hexagonal CsPbCO₃H (P6̄m2), at 4.5 GPa by HSE06@PBE => calculated minimum vertical band gap 1.613 eV
orthorhombic BaLaNS (Pca2₁) by CAM-B3LYP => calculated minimum vertical band gap 5.128 eV
trigonal Hg₈SSe₇ (P3m1) by PBE0 (remark: doubtful: the k-mesh, or the interpolation on it, may be too coarse) => calculated minimum vertical band gap 0.365 eV
triclinic C₁₄H₄S₁₂ (P1̄), +1% uniaxial strain along [010] by HSE06+D3 => calculated minimum vertical band gap 2.163 eV, energy relative to the unstrained structure 0.040 meV per atom, uniaxial stress (+ tensile, − compressive) 0.131 GPa
orthorhombic GaInPAs (Pmm2), at 1 GPa by QSGW => calculated minimum vertical band gap 1.567 eV
C10H6O6 (C2/c), at 3 GPa by r2SCAN+D3(BJ) => calculated minimum vertical band gap 2.318 eV
tetragonal K₃NaCl₈F₄ (I4/mmm) by CAM-B3LYP => calculated minimum vertical band gap 7.221 eV
SnSiO4 (Cmmm) by GGA-PBEsol => calculated minimum vertical band gap 2.070 eV
tetragonal Hg₂Mg₅S₇ (I4̄m2) by GGA-PBEsol => calculated minimum vertical band gap 1.100 eV
AgGa2S3Br (Cm), on the lattice of AgGa2S3I by r²SCAN => calculated minimum vertical band gap 1.691 eV
tetragonal Pb₅GeSe₃S₃ (P4/mmm), on the lattice of Pb5SnSe3S3 by HSE => calculated minimum vertical band gap 0.790 eV
orthorhombic SrBa₃Ti₄O₁₂ (Amm2) by HSE12 => calculated minimum vertical band gap 3.750 eV